Calculated properties

crystal & method & result \\
\hline
film of cubic AlAs(111)A on orthorhombic Ag2BaSnS4(010) & r²SCAN+rVV10 with HSE06 band edges & valence band offset E_v(AlAs) − E_v(Ag2BaSnS4) -0.847 eV; conduction band offset E_c(AlAs) − E_c(Ag2BaSnS4) -0.187 eV \\
MgI2 on MgAl2S4 & HSE06 with r²SCAN's spin-orbit shift & calculated band gap E_g of MgAl2S4 3.02 eV; calculated band gap E_g of MgI2 4.25 eV \\